With r2SCAN, we obtain for Sc6Bi3SbTe2 (space group C2) a calculated energy band gap of 0.0 eV.

Calculations on the (110) surface of Pd4AuSn (space group C2/m) (14.2 Å film) with r2SCAN-L yield a DOS within ~0.2 eV of EF of 0.446 states/eV per atom.

Calculations on V_Mg^{0} in Mg2SiTe4 (space group I-42m) (56-atom supercell) with HSE06 yield a calculated largest gap near EF of 2.000 eV.

Calculations on the (010) surface of SnBiSe3 (space group P21/m) (t_film = 8.1 Å) with PBEsol yield an electron affinity (EA) of 4.3 eV.

With HSE06, we obtain for Te substituting for Se (site 2 of 3) in Cd2Zn4S3Se3 (space group Pmm2) (1 in 6) a substitution energy of 0.7 eV.

With TASK, we obtain for Lu_Mg in magnesium aluminate spinel (space group Fd-3m) (site fraction 1/8) a calculated largest gap near EF of 7.410 eV and a calculated energy gap between occupied and unoccupied states of 0.000 eV.

Calculations on In_i^{0} in In3Ga3AsSb5 (space group Cm) (36-atom supercell) with PBEsol yield a DOS within ~0.4 eV of EF of 0.136 states/eV per atom.

Calculations on the (110) surface of silver aluminate (space group I-42d) (t_film = 5.2 Å) with LDA yield an electron affinity (EA) of 4.7 eV.